Simulation summary

Calculations on a 2D sheet of Ge2 S1 Se1 (+1% uniaxial strain along a shortest lattice vector) with DFT-LDA yield an E_vac − E_CBM of 3.54 eV. With DFT-LDA, we obtain for a 2D sheet of Ga4 S3 Se1 (+1.6% uniaxial strain in its plane, at right angles to a shortest lattice vector, other dimensions held) (remark: doubtful) an E_vac − E_CBM of 4.16 eV. With revPBE, we obtain for a 2D sheet of Bi1 Sb1 Se2 Te1 an E_vac − E_CBM of 4.32 eV. Calculations on a 2D sheet of Bi2 Se1 Te2 with HSE06@PBE yield an E_vac − E_CBM of 4.30 eV.